Pnma PtGe(011) deposited on P4₂/mnm SnO₂(101) / r2SCAN+rVV10 with HSE06 band edges (remark: this method failed a lab check: a barrier's change between two metals on one substrate) / electron barrier: -0.09 eV / hole barrier: 2.94 eV
Ibam Ti6Ge5(010) on Ia-3 Gd2O3(110) / r2SCAN+rVV10 (remark: this method failed a lab check: work of separation) / work of separation: 2.06 J/m²
P6̄2m Pd₂Si(112̄1) deposited on I4₁22 CdAs₂(110) / r2SCAN+rVV10 with HSE06 band edges (remark: this method failed a lab check: a barrier's change between two metals on one substrate) / electron barrier: 0.27 eV / hole barrier: 0.64 eV
CaSnO₃/SrSnO₃ heterostructure, (001) orientation, at the in-plane lattice constant of NdScO₃ / a dielectric-dependent hybrid + spin-orbit coupling / hole barrier from the first layer into the second: -0.046 eV / computed first layer's gap: 4.693 eV / computed second layer's gap: 4.411 eV
F-43m AlSb(110) on F-43m InP(110) / r2SCAN+rVV10 with HSE06 band edges / valence offset (film less substrate): 0.74 eV / conduction offset (film less substrate): 0.91 eV
c-BN(110) contacted by LaSn₃ / r²SCAN / interface energy: 2.91 J/m²
P6̄m2 TaN(101̄0) deposited on P6₃/mmc InSe(0001) / r2SCAN+rVV10 with HSE06 band edges (remark: this method failed a lab check: a barrier's change between two metals on one substrate) / electron barrier: 0.87 eV / hole barrier: 0.25 eV
F-43m GaSb(110) on Fm-3m SnTe(110) / r2SCAN+rVV10 / work of separation: 0.80 J/m² / shortest distance across: 2.73 Å / interface dipole: 0.14 eV
P3₁21 Te(101̄0)/P6₃/mmc AgAlO₂(101̄0) junction / r2SCAN+rVV10 / work of separation: 0.36 J/m² / shortest distance across: 2.82 Å / interface dipole: -0.23 eV
interstitial Cl atom at the GeO₂-on-Ge(111) interface, 1.79 x 10^14 cm^-2 / r²SCAN (remark: another sort of site lies lower; a nearly equal site gives another shift; includes band bending; an idealized interface; this method failed its lab check) / potential step from the dopant (rise of GeO2's bands against Ge's): 0.60 eV
Pnma Ni₂Si(100)/P3₁21 Te(101̄0) junction / r2SCAN+rVV10 (remark: this method failed a lab check: work of separation) / work of separation: 2.13 J/m²
Fm3̄m Co₂FeAl(100)/Pmc2₁ AlInN₂(100) [wurtzite (11-20)] junction / r2SCAN+rVV10 (remark: this method failed a lab check: work of separation) / work of separation: 2.37 J/m²